First-principles data

Compound  Symmetry  Method  Result
Ta4Sn  C2/m  r2SCAN  orbital-resolved DOS at E$_F$ for Ta 5d (eV⁻¹ per Ta atom) 0.90; orbital-resolved DOS at E$_F$ for Sn 5s (eV⁻¹ per Sn atom) 0.057; orbital-resolved DOS at E$_F$ for Sn 5p (eV⁻¹ per Sn atom) 0.13
SrPbCr$_2$O$_8$  P-3m1  r2SCAN  mean atomic volume 17.4 Å³ per atom
Mg$_6$GaBi  Amm2  r2SCAN  Ga-site V$_{zz}$ -3.78 ×10²¹ V/m²; Ga-site field-gradient asymmetry parameter 0.48; unsigned quadrupole coupling constant (QCC) of Ga 15.6 MHz; highest NQR transition frequency for Ga 8.10 MHz; Bi-site V$_{zz}$ -14.6 ×10²¹ V/m²; Bi-site field-gradient asymmetry parameter 0.59
Sc$_3$Ir$_2$Sn  P4/mmm  r2SCAN  elastic shear modulus 54.1 GPa; E 140 GPa; Poisson's ratio 0.30; theoretical density 9.41 g/cm^3; bulk modulus 115 GPa; universal elastic anisotropy index 0.57
SrAg$_2$GeSe$_2$S$_2$  C2  r2SCAN  single-crystal elastic constant C46 -0.4 GPa
C$_6$H$_6$N$_4$S$_2$  P2$_1$/c  r2SCAN+rVV10  electron effective mass for density of states calculations 7.7 m_e; effective density of states at the conduction band edge at 300 K 5.3e+20 per cm³; energy separation between the two lowest conduction bands 0.00 eV; effective mass of a hole (m*$_h$) 3.8 m_e; m$_{dh}$* 5.5 m_e; valence band effective density of states N$_v$ at 300 K 3.2e+20 per cm³
V$_3$Cr$_2$Mn  P4/mmm  r2SCAN  elastic shear modulus 65.8 GPa; E 166 GPa; Poisson's ratio 0.26; theoretical density 6.78 g/cm^3; bulk modulus 115 GPa; universal elastic anisotropy index 0.78
YAuGeTe$_3$  Cmcm  r2SCAN+rVV10  interband contribution to ε$_2$ at 3 eV 22; interband contribution to ε$_2$ at 5 eV 7.7
SrPd2Bi2  P4/nmm  r2SCAN+rVV10  Sr-site V$_{zz}$ 0.53 ×10²¹ V/m²; Sr-site field-gradient asymmetry parameter 0.00; unsigned quadrupole coupling constant (QCC) of Sr 3.91 MHz; highest NQR transition frequency for Sr 0.651 MHz
BaCu$_2$F$_8$  I422  r2SCAN  conduction-band effective mass 13.00 m_e
Ca$_2$PdAu$_6$  P-3m1  r2SCAN  number of 4d electrons per palladium atom in filled states 9.5; palladium 4d band centre (filled states only, Fermi level at zero) -2.66 eV; number of 5d electrons per gold atom in filled states 9.8; gold 5d band centre (filled states only, Fermi level at zero) -4.63 eV
La$_8$CoRh$_2$Ir  P2/m  r2SCAN  DOS(E$_F$) (with SOC) 0.81 per eV per atom; atomization energy per atom with SOC 4.81 eV/atom
K2Sr2PuO6  C2/m  r2SCAN+U  number of 2p electrons per oxygen atom in filled states 4.9; centroid of the occupied O 2p PDOS (E$_{VBM}$ = 0) -2.28 eV
Ba$_2$PdAg$_3$Sb$_4$  P-4m2  r2SCAN+rVV10  average atomic basin volume of barium from Bader analysis 27.3 Å³; average atomic basin volume of palladium from Bader analysis 22.8 Å³; average atomic basin volume of silver from Bader analysis 22.2 Å³; average atomic basin volume of antimony from Bader analysis 29.4 Å³
GdSBr  P2$_1$/c  r2SCAN+rVV10  centroid of the occupied Br 4p PDOS (E$_{VBM}$ = 0) -2.44 eV
Zr3Cu4Sn6  I4/mmm  r2SCAN  CIE L* 79; color coordinate a* 2; CIELAB b* 2; chroma C* 2
CrAu$_{14}$Sn  Amm2  r2SCAN  number of 3d electrons per chromium atom in filled states 5.0; chromium 3d band centre (filled states only, Fermi level at zero) -1.67 eV; number of 5d electrons per gold atom in filled states 9.8; gold 5d band centre (filled states only, Fermi level at zero) -4.39 eV; number of 5s electrons per tin atom in filled states 1.6; tin 5s band centre (filled states only, Fermi level at zero) -7.72 eV
Na$_3$Ag$_2$IrO$_6$  C2/m  r2SCAN  ħω_p 0.76 eV; RMS Fermi velocity 1.15 ×10⁵ m/s; ρλ 107 ×10⁻¹⁶ Ω m²; smallest principal plasma frequency 0.29 eV; maximum plasma energy ħω_p 1.07 eV; figure of merit ρλ along the optimal transport axis 60.2 ×10⁻¹⁶ Ω m²
Al$_2$VO$_4$(OH)$_3$  C2/m  r2SCAN  electron effective mass at 28° from the normal to the ab plane 9.9 m_e; m$_e$* along b 13 m_e; effective electron mass at 11° to the [10−1] direction 18 m_e
Y$_4$NiAg  F-43m  r2SCAN  bare intraband plasma frequency ħω_p 1.05 eV; lowest plasmon energy ħω_pl 12.30 eV; fraction of incident sunlight absorbed by an opaque specimen 42 %; luminous transmittance T$_{lum}$ for a 10 nm thin film 21 %; average imaginary part of the interband relative permittivity (800–2500 nm) 37
YNi$_2$Al$_{10}$  Cmcm  r2SCAN  Ni–Al nearest-neighbor distance 2.52 Å; shortest Al–Al distance 2.60 Å; Y–Al nearest-neighbor distance 3.12 Å
Ni5SbP  P4/mmm  r2SCAN  formation energy per atom -0.32 eV/atom
ThCuPO  P4/nmm  r2SCAN  compression modulus 146 GPa
MoSi2-type Hf2Cu  I4/mmm  r2SCAN  average imaginary part of the interband relative permittivity (800–2500 nm) 38